Simulation summary

formula & space group & functional & result \\
\hline
CsCl-type ErMg & - & DFT (r2SCAN) & avg. Bader charge (Er) 0.68 e; avg. Bader charge (Mg) -0.68 e \\
Sr2CaInN & P4/mmm & r2SCAN+rVV10 & avg. Bader charge (Sr) 1.31 e; avg. Bader charge (Ca) 1.34 e; avg. Bader charge (In) -1.92 e; avg. Bader charge (N) -2.03 e \\